crystal  space group  case  method  substitutional energy [eV]
Ba3Ga5  #194  Ba-site La (LaBa) (18-fold site), 1 out of 12  DFT (PBEsol)  0.6